Calculated properties

monoclinic hafnium oxide (space group P21/c), nickel-for-hafnium substitution (NiHf), charge -1, spin 1/2, about C1 symmetry, nucleus: Hf with 7 O at 2.04 to 2.25 Å, 3.78 Å from the atom with the most spin | HSE06 hybrid DFT (remark: hardly checked against measurements for such a metal; the ground state is unsure; the isotropic part lacks core polarization) | smallest-magnitude principal value of the ¹⁷⁷Hf hyperfine tensor -3.75 MHz | ¹⁷⁷Hf principal hyperfine coupling constant (middle by magnitude) -3.80 MHz | ¹⁷⁷Hf HFC principal value Aii (greatest in magnitude) -6.91 MHz